| Compound | System | Method | Remark | Result |
|---|---|---|---|---|
| clean (110) surface of molybdenum | reaction Ru(EtCp)2 → C14H17Ru* + H* (by C-H scission; Ru(EtCp)2 = bis(ethylcyclopentadienyl)ruthenium) at a full inhibitor layer of aniline (bound by aniline → C6H6N* + ½ H2; 2.6 per nm²), less one molecule per cell,, A = 1.54 nm² per cell | r²SCAN+rVV10 | not checked against measurements | transition-state energy relative to the separated reactants -0.90 eV; surface reaction barrier starting from the adsorbed state 0.12 eV; ΔETS, inhibited minus uninhibited surface, each at its best site 2.19 eV; reaction energy from the separated reactants to the adsorbed products -2.02 eV |
| clean (0001) surface of ruthenium | reaction MoO2Br2 → MoOBr2* + O*, A = 1.01 nm² per cell | r²SCAN+rVV10 | this method missed its lab check on barriers; a higher saddle may lie on the way; a lower path may exist; a structure isn't fully relaxed | transition-state energy relative to the separated reactants -2.71 eV |
| amorphous SiO2 with 4.1 OH/nm² | reaction O-H* + Hf(NMe2)4 → O-Hf(NMe2)3* + HNMe2 (Hf(NMe2)4 = tetrakis(dimethylamido)hafnium) at a full inhibitor layer of dichlorodimethylsilane (bound by SiMe2Cl2 + H* → SiC2H6Cl* + HCl; 2.8 per nm²), A = 1.45 nm² per cell | ωB97M-V//r²SCAN+rVV10 | not checked against measurements; from a constrained structure, not a true saddle; one patch of a glass that a learned potential made; the slab has a lower form | transition-state energy relative to the separated reactants -0.68 eV; surface reaction barrier starting from the adsorbed state 0.08 eV |
| fluorinated silicate glass (SiOF) containing 7 at.% F (Si36F8O68 cell) | reaction Si-O + H2O → Si-OH + H-O of one molecule with one Si-O bond, minimum over the sampled bonds of this type | rev-vdW-DF2 on r²SCAN+rVV10 geometries | barely checked against measurements; the glass is a bond-switching model; probably about 0.2 eV too low, to judge by coupled cluster on molecules | energy of the transition state with respect to the separated reactants (free molecule and glass) 0.40 eV |
| native oxide of tungsten, modeled as amorphous WO3 with 4.1 OH per nm² | reaction [C4H12NSi]H* + HfCl4 → [C4H12NSi]HfCl3* + HCl at a full inhibitor layer of bis(dimethylamino)dimethylsilane (bound by SiMe2(NMe2)2 + 2 H* → SiC4H13N* + C2H7N; 2.0 per nm²), A = 1.46 nm² per cell | optB88-vdW//r²SCAN+rVV10 | not checked against measurements; from a constrained structure, not a true saddle; one patch of a glass that a learned potential made; other bonds change too; the products lie above the transition state; the reference layer relaxed to a lower form | transition-state energy relative to the separated reactants -0.28 eV |
| amorphous InGaZnO4 with 6.9 OH/nm² | reaction O-H* + Hf(NMe2)4 → O-Hf(NMe2)3* + HNMe2 (Hf(NMe2)4 = tetrakis(dimethylamido)hafnium) at a full inhibitor layer of (dimethylamino)trimethylsilane (bound by SiMe3(NMe2) + H* → SiC3H9* + C2H7N; 3.4 per nm²), A = 1.16 nm² per cell | HSE06-D3(BJ)//r²SCAN+rVV10 | not checked against measurements; a surface atom is drawn up, over an unknown barrier; an unconfirmed saddle; one patch of a glass that a learned potential made; the slab has a lower form | transition-state energy relative to the separated reactants 2.01 eV; surface reaction barrier starting from the adsorbed state 2.69 eV; ΔETS, inhibited minus uninhibited surface, each at its best site 3.98 eV |
| amorphous HfO2 with 6.7 OH/nm² | reaction O-[C3H9Si]* + Hf(MeCp)2Me(OMe) → O-Hf(MeCp)2(OMe)* + [C3H9Si]Me (Hf(MeCp)2Me(OMe) = methoxo(methyl)bis(methylcyclopentadienyl)hafnium) at a full inhibitor layer of (dimethylamino)trimethylsilane (bound by SiMe3(NMe2) + H* → SiC3H9* + C2H7N; 2.5 per nm²), less one molecule per cell,, A = 1.19 nm² per cell | r²SCAN+rVV10 | not checked against measurements; an unconfirmed saddle; one patch of a glass that a learned potential made | transition-state energy relative to the separated reactants 1.88 eV; surface reaction barrier starting from the adsorbed state 3.01 eV |
| TiN(111) surface with a full O monolayer at bulk-continuation N sites, one in three O present as O-H | reaction O-H* + Ru(EtCp)2 → O-Ru(EtCp)* + EtCpH (Ru(EtCp)2 = bis(ethylcyclopentadienyl)ruthenium) at a full inhibitor layer of trimethoxy(propyl)silane (bound by Si(nPr)(OMe)3 + H* → SiC5H13O2* + CH4O; 1.8 per nm²), A = 1.62 nm² per cell | optB88-vdW//r²SCAN+rVV10 | not checked against measurements; an unconfirmed saddle | transition-state energy relative to the separated reactants 1.58 eV; surface reaction barrier starting from the adsorbed state 2.61 eV; ΔETS, inhibited minus uninhibited surface, each at its best site 1.02 eV |
| amorphous Ta2O5 with 4.7 OH/nm² | reaction MoCl5 → MoCl4* + Cl* at a full inhibitor layer of acetic acid (bound by AcOH + OH* → C2H3O2* + H2O; 3.9 per nm²), A = 1.27 nm² per cell | HSE06-D3(BJ)//r²SCAN+rVV10 | not checked against measurements; a lower path may exist; one patch of a glass that a learned potential made; the reference layer relaxed to a lower form; the slab has a lower form; the top may be a constrained point on the way into the layer | transition-state energy relative to the separated reactants -0.22 eV |
| clean (0001) surface of cobalt | reaction [C5H14NSi]* + Ru(EtCp)2 → EtCp* + [C5H14NSi]Ru(EtCp)* (Ru(EtCp)2 = bis(ethylcyclopentadienyl)ruthenium) at a full inhibitor layer of (dimethylamino)trimethylsilane (bound by SiMe3(NMe2) → SiC5H14N* + ½ H2; 2.0 per nm²), A = 1.47 nm² per cell | optB88-vdW//r²SCAN+rVV10 | not checked against measurements; a structure isn't fully relaxed; from a constrained structure, not a true saddle | transition-state energy relative to the separated reactants 1.79 eV; surface reaction barrier starting from the adsorbed state 2.89 eV |
| amorphous Al2O3 with 7.2 OH/nm² | reaction [C2H5S]* + Mo(CO)6 → [C2H5S]Mo(CO)5* + CO at a full inhibitor layer of ethanethiol (bound by EtSH + OH* → C2H5S* + H2O; 4.5 per nm²), less one molecule per cell,, A = 1.11 nm² per cell | HSE06-D3(BJ)//r²SCAN+rVV10 | not checked against measurements; one patch of a glass that a learned potential made; the slab has a lower form | transition-state energy relative to the separated reactants 0.57 eV; surface reaction barrier starting from the adsorbed state 1.32 eV; reaction energy from the separated reactants to the adsorbed products -0.16 eV; reaction energy including product desorption, relative to the separated reactants 0.06 eV |
| bare W(110) | reaction HfCp(NMe2)3 → C11H22HfN3* + H* (by C-H scission; HfCp(NMe2)3 = (cyclopentadienyl)tris(dimethylamido)hafnium) at a full inhibitor layer of trimethoxy(phenyl)silane (bound by SiPh(OMe)3 → SiC9H13O3* + ½ H2; 1.3 per nm²), 1.48 nm² cell | r²SCAN+rVV10 | not checked against measurements | transition-state energy relative to the separated reactants -0.33 eV; surface reaction barrier starting from the adsorbed state 0.85 eV; ΔETS, inhibited minus uninhibited surface, each at its best site 2.88 eV |